a-InGaZnO4 at a low density of 4.75 g/cm³, In atom (with a share of the trapped electrons; neighbours O at 2.20 and 2.35 Å; nearest metal Zn at 3.32 Å; 3.19 Å from the defect) at interstitial H (charge -1; as a hydroxyl; nearest metals Ga at 2.5 Å, Zn at 2.5 Å, Ga at 2.9 Å, Zn at 2.9 Å and Zn at 3.2 Å)
functional: r²SCAN ΔSCF
remark: not checked against measurements; a learned potential made the glass; metals trap two of the electrons, and in HSE06 such forms are almost never as stable as charge +1; includes a lasting rearrangement of the glass; without the cell's charged background, about 0.2 eV higher per unit of positive charge
core-level In 3d binding-energy shift (relative to its element's mean in the defect-free film): -0.31 eV